Simulation summary

At the r2SCAN meta-GGA level, LuNiSi3 (space group Cmmm, orthorhombic) shows an electric field gradient Vzz at Lu of 4.97 ×10²¹ V/m², an EFG asymmetry parameter η at the Lu site of 0.35, a Lu quadrupolar coupling constant CQ (absolute value) of 420 MHz, a highest NQR transition frequency for Lu of 88.8 MHz, an electric field gradient Vzz at Ni of -2.01 ×10²¹ V/m² and an EFG asymmetry parameter η at the Ni site of 0.08.

At the r2SCAN meta-GGA level, Zr2AlGe (space group P21/m, monoclinic) shows an electric field gradient Vzz at Al of -1.44 ×10²¹ V/m², an EFG asymmetry parameter η at the Al site of 0.97, an Al quadrupolar coupling constant CQ (absolute value) of 5.11 MHz, a highest NQR transition frequency for Al of 1.36 MHz, an electric field gradient Vzz at Ge of 1.62 ×10²¹ V/m² and an EFG asymmetry parameter η at the Ge site of 0.56.

At the r2SCAN meta-GGA level, Ti6Fe5Ge (space group Immm, orthorhombic) shows an electric field gradient Vzz at Ge of 1.06 ×10²¹ V/m², an EFG asymmetry parameter η at the Ge site of 0.33, a Ge quadrupolar coupling constant CQ (absolute value) of 5.00 MHz and a highest NQR transition frequency for Ge of 0.826 MHz.

At the r2SCAN meta-GGA level, NiMn2Te4 (space group Fd-3m, cubic) shows an electric field gradient Vzz at Ni of 0.00 ×10²¹ V/m², an electric field gradient Vzz at Mn of 0.47 ×10²¹ V/m², an EFG asymmetry parameter η at the Mn site of 0.00, a Mn quadrupolar coupling constant CQ (absolute value) of 3.72 MHz, a highest NQR transition frequency for Mn of 1.11 MHz and an electric field gradient Vzz at Te of -0.72 ×10²¹ V/m².

According to r2SCAN+rVV10, AgBiSnTe3 (space group P21/m) has an electric field gradient Vzz at Ag of -2.60 ×10²¹ V/m², an EFG asymmetry parameter η at the Ag site of 0.35, an electric field gradient Vzz at Bi of 3.75 ×10²¹ V/m², an EFG asymmetry parameter η at the Bi site of 0.35, a Bi quadrupolar coupling constant CQ (absolute value) of 38.3 MHz and a highest NQR transition frequency for Bi of 6.32 MHz.

According to r2SCAN meta-GGA, BaRh2Sn2 (space group Fddd, orthorhombic) has an electric field gradient Vzz at Ba of -9.66 ×10²¹ V/m², an EFG asymmetry parameter η at the Ba site of 0.71, a Ba quadrupolar coupling constant CQ (absolute value) of 55.1 MHz, a highest NQR transition frequency for Ba of 29.8 MHz, an electric field gradient Vzz at Rh of -2.10 ×10²¹ V/m² and an EFG asymmetry parameter η at the Rh site of 0.47.

According to r2SCAN+rVV10, Rb2MgCdCl6 (space group R-3m, rhombohedral) has an electric field gradient Vzz at Cd of -1.03 ×10²¹ V/m² and an EFG asymmetry parameter η at the Cd site of 0.00.

According to r2SCAN+rVV10, Y4SnSb2 (space group I-42d) has an electric field gradient Vzz at Y of 1.21 ×10²¹ V/m², an EFG asymmetry parameter η at the Y site of 0.32, an electric field gradient Vzz at Sn of 5.86 ×10²¹ V/m², an EFG asymmetry parameter η at the Sn site of 0.00, an electric field gradient Vzz at Sb of 8.50 ×10²¹ V/m² and an EFG asymmetry parameter η at the Sb site of 0.10.

At the r2SCAN+rVV10 level, LaSiBi (space group Cmcm, orthorhombic) shows an electric field gradient Vzz at La of 4.70 ×10²¹ V/m², an EFG asymmetry parameter η at the La site of 0.06, a La quadrupolar coupling constant CQ (absolute value) of 23.4 MHz, a highest NQR transition frequency for La of 5.02 MHz, an electric field gradient Vzz at Si of -2.39 ×10²¹ V/m² and an EFG asymmetry parameter η at the Si site of 0.73.

According to r2SCAN+U, ZnCoF5 (space group P21/c, monoclinic) has an electric field gradient Vzz at Zn of -5.25 ×10²¹ V/m², an EFG asymmetry parameter η at the Zn site of 0.71, a Zn quadrupolar coupling constant CQ (absolute value) of 15.5 MHz, a highest NQR transition frequency for Zn of 4.30 MHz, an electric field gradient Vzz at Co of 18.5 ×10²¹ V/m² and an EFG asymmetry parameter η at the Co site of 0.17.

At the r2SCAN+rVV10 level, Li3CeY2Te6 (space group C2/m, monoclinic) shows an electric field gradient Vzz at Y of -0.34 ×10²¹ V/m² and an EFG asymmetry parameter η at the Y site of 0.30.

At the r2SCAN+rVV10 level, Cs2Hf(BO3)2 (space group R-3m, rhombohedral) shows an electric field gradient Vzz at O of -6.87 ×10²¹ V/m², an EFG asymmetry parameter η at the O site of 0.81, an O quadrupolar coupling constant CQ (absolute value) of 4.25 MHz and a highest NQR transition frequency for O of 1.16 MHz.

At the r2SCAN+U level, InSnMoO6 (space group P42nm, tetragonal) shows an electric field gradient Vzz at In of 8.07 ×10²¹ V/m², an EFG asymmetry parameter η at the In site of 0.70, an In quadrupolar coupling constant CQ (absolute value) of 151 MHz, a highest NQR transition frequency for In of 24.1 MHz, an electric field gradient Vzz at Sn of 8.32 ×10²¹ V/m² and an EFG asymmetry parameter η at the Sn site of 0.69.

At the r2SCAN meta-GGA level, Pu2Ir3Al (space group R-3m) shows an electric field gradient Vzz at Al of -2.53 ×10²¹ V/m², an EFG asymmetry parameter η at the Al site of 0.23, an Al quadrupolar coupling constant CQ (absolute value) of 8.96 MHz and a highest NQR transition frequency for Al of 2.66 MHz.

At the r2SCAN meta-GGA level, AgCd2GaO4 (space group I-42m) shows an electric field gradient Vzz at Ag of 9.44 ×10²¹ V/m², an EFG asymmetry parameter η at the Ag site of 0.00, an electric field gradient Vzz at Cd of 3.93 ×10²¹ V/m², an EFG asymmetry parameter η at the Cd site of 0.00, an electric field gradient Vzz at Ga of 0.42 ×10²¹ V/m² and an EFG asymmetry parameter η at the Ga site of 0.00.

According to r2SCAN+U, PaWO4 (space group I-4m2, tetragonal) has an electric field gradient Vzz at W of -7.52 ×10²¹ V/m² and an EFG asymmetry parameter η at the W site of 0.01.